First-principles data

[MACE-MPA-0 (machine-learned potential)] Sr2LaSbO6 (C2/m): G_VRH = 39.72 GPa, VRH-averaged elastic modulus E = 106.7 GPa, polycrystalline Poisson's ratio ν (Hill average) = 0.343, longitudinal sound velocity vl (polycrystalline) = 5.422 km s⁻¹, transverse elastic wave velocity in the polycrystal = 2.650 km s⁻¹, θD from elastic constants = 354.6 K
[DFT-r2SCAN] BaAu2Cu3 (P6/mmm): ρ0 × λ (∥ c) = 8.062 10⁻¹⁶ Ω m²
[DFT-PBEsol] Nb2Mo3 (No. 166), P = 6 GPa: N(E) within ~0.2 eV of EF = 0.572 states/eV per atom
[DFT-r2SCAN] RbCdIrIBr3Cl2 (P1): formation energy per atom = -1.12 eV per atom
[DFT-r2SCAN] LiAgB2Te4 (No. 82): effective mass of electrons = 0.57 m_0
[PET-MAD-S 1.6 (machine-learned potential)] Ge5HfN8 (No. 166): lowest q = 0 optical phonon frequency ν_opt (minus sign if imaginary) = 98.05 1/cm, lattice thermal conductivity at 300 K, averaged over x, y and z = 12.15 W/m·K, κ_lat ⊥ c at 300 K = 9.925 W/m·K, κph ∥ c at 300 K = 16.59 W/m·K, mean κ_lat of the monoisotopic crystal at T = 300 K = 12.49 W/m·K
[WC] SrLuCuSe2S (No. 36): effective mass of electrons = 0.58 m_0
[PET-OMAD-S (machine-learned potential)] Ru2CuAl (No. 123): bulk modulus B0 = 216 GPa